Computed values

Within PET-OMAD-S (machine-learned potential), tetragonal MgZn3Zr4Bi4 (I4mm, tetragonal) is found to have a bulk modulus B0 of 64 GPa.
cubic Cu3HgAl8 (Pm-3m, cubic) was studied in PET-OMat-S (machine-learned potential), where its bulk modulus B0 equals 86 GPa.